First-principles data

| compound | symmetry | expt. | method | remark | result |
|---|---|---|---|---|---|
| ordered TlI0.5Br0.5 | Pmma, no. 51 | - | r2SCAN with spin-orbit coupling | - | band gap with spin-orbit coupling in r2SCAN 1.67 eV |
| AuMg2Li | F-43m, no. 216 | - | r²SCAN | - | energy of formation -0.36 eV per atom |
| Nb2Hg3O2F8 | P1, no. 1 | - | an independent-particle absorption spectrum (r2SCAN+rVV10, shifted to HSE06's gap) | - | birefringence at 589 nm 1.227; refractive index at 589 nm 2.36; calculated height of the onset of absorption above the band gap 0.02 eV |
| InBr3 | C2/m | - | r2SCAN+rVV10 | - | net moment 0.00 μB per atom |
| BeKAs | C2/m, no. 12 | - | r2SCAN, of the electrons alone, at long wavelengths | - | refractive index 2.317; birefringence 0.669 |
| PtK2P | Cmcm, no. 63 | - | r2SCAN+rVV10 | - | density 4.99 g/cm³; energy above competing phases 6 meV/atom; cohesive energy 3.45 eV/atom; states at Fermi level 0.28 per eV per atom |
| Rb2Sn2O3 | C2/c | - | r2SCAN+rVV10 | - | net moment 0.00 μB per atom |
| PdAgRb2Cl5 | Cmmm, no. 65 | - | HSE | - | energy of formation -1.27 eV per atom |
| Cu2SrGeS4 | P3_221, no. 154 | Cu2SrGeS4 (trigonal): density = 4.12 g/cm³ (from lattice parameters, X-ray) | HSE | - | calculated least direct gap 2.52 eV; density 4.11 g/cm³; energy above competing phases -34 meV/atom |
| Ag3GeS3Cl | Cmc2_1, no. 36 | - | r²SCAN | - | net moment 0.00 μB per atom |
| K2PdBr6 | Fm-3m | - | HSE06+D3 | - | calculated least direct gap 1.26 eV; density 4.28 g/cm³; energy above competing phases -31 meV/atom |
| spinel Al2CdO4 | - | - | r²SCAN | - | volume 10.5 Å³ per atom |
| AlHg2AgSe4 | I-42m, no. 121 | - | r2SCAN+D4 | - | density 6.63 g/cm³; energy above competing phases 12 meV/atom |
| RhZn2 | Cmcm | - | r²SCAN | - | density 9.62 g/cm³; energy above competing phases -4 meV/atom; cohesive energy 3.22 eV/atom; states at Fermi level 0.21 per eV per atom |
| PbBiO2Br | P4/mmm | - | r²SCAN | without LO-TO splitting | top optical phonon 494 cm⁻¹ |
| LiRa2BO3F2 | P-42_1m, no. 113 | - | r²SCAN | - | calculated band gap 4.11 eV |
| Os2YSi2 | I4/mmm, no. 139 | - | r²SCAN | - | density 10.46 g/cm³; energy above competing phases -99 meV/atom; cohesive energy 6.72 eV/atom; states at Fermi level 0.52 per eV per atom |
| Rh2Si | Pnma | - | r²SCAN | - | volume 13.1 Å³ per atom |
| BiFrF6 | R-3, no. 148 | - | r²SCAN | - | energy of formation -2.39 eV per atom |
| RhYH4 | C2/m, no. 12 | - | r²SCAN | - | net moment 0.00 μB per atom |
| NaBeH3 | Immm | - | HSE | - | electronic permittivity 2.58; lowest optical vibration at Γ -277 cm⁻¹; highest vibration at Γ, with the longitudinal shift 1866 cm⁻¹ |
| Ba2Mg2WSb2O12 | P312 | - | r²SCAN | - | net moment 0.00 μB per atom |
| Cs4SbP3 | Pmmm | - | r2SCAN+rVV10 | - | calculated least direct gap 0.51 eV |
| BeSi2As2 | I41/amd | - | r²SCAN | - | energy of formation -0.22 eV per atom |
| BaCeO3 | Pm-3m | - | the Bethe-Salpeter equation (on r2SCAN's bands) | - | binding energy of the lowest singlet exciton by the Bethe-Salpeter equation 0.941 eV; height of the lowest singlet exciton above the lowest triplet 253.1 meV |
| GaCa3N3 | Imm2, no. 44 | - | r2SCAN, of the electrons alone, at long wavelengths | - | refractive index 2.369; birefringence 0.208 |
| ordered KGe0.5Si0.5Se2 | I-42m, no. 121 | - | r2SCAN+rVV10 | - | net moment 0.00 μB per atom |
| CdLi4P2 | R3m, no. 160 | - | r2SCAN+rVV10 | - | calculated Kane energy of the transition across the least direct gap 2.43 eV; calculated height of the onset of absorption above the band gap 0.14 eV |
| ordered CaI0.75Cl1.25 | R3, no. 146 | - | G0W0 from r2SCAN (with r2SCAN's spin-orbit coupling added) | - | calculated least direct gap by G0W0 with spin-orbit coupling 6.60 eV; calculated excess of the least direct gap over the band gap by G0W0 with spin-orbit coupling 0.00 eV |
| Ta2PbO6 | P-31m, no. 162 | - | r2SCAN+rVV10 | - | volume 14.3 Å³ per atom |
| YNaO2 | P6_3/mmc, no. 194 | - | HSE | - | calculated least direct gap 5.69 eV |
| NaSi2P3 | Cmc2_1, no. 36 | - | HSE06, on the structure from r2SCAN+rVV10 | - | electronic permittivity in HSE06 8.34 |